PBEsol+DMFT gives FeMn$_2$Nb (P4/mmm, no. 123) a largest lasting magnetic moment of any d shell in the paramagnetic regime of 1.804 μ_B and a maximum instantaneous local moment of a d shell of 2.329 μ_B.
PBEsol+DMFT gives Cu$_8$V (I4/mmm, no. 139) (ε_[001] = +4.5%, uniaxial) (remark: not the ground state) a largest lasting magnetic moment of any d shell in the paramagnetic regime of 2.676 μ_B and a maximum instantaneous local moment of a d shell of 3.047 μ_B.